Simulation summary

We ran DFT (r2SCAN) on B₂PAs in P4̄m2 (at 16 GPa) and found that its cell length a is 3.199 Å, its c is 4.529 Å, its D_calc is 4.569 g/cc, its avg. NN distance r_NN is 1.943 Å, its shortest As–X distance (X in the first shell) is 1.996 Å and its longest As–neighbour distance in the first coordination sphere is 1.996 Å.
We ran DFT (r2SCAN) on Ba3La in Pmm2 (on the lattice of Ba3Sr) and found that its near-Fermi-level density of states (DOS, window half-width ≈ 0.2 eV) is 2.040 states/eV per atom, its directionally averaged bare plasma frequency is 1.789 eV and its bulk resistivity × MFP, directional mean is 32.78 10⁻¹⁶ Ω m².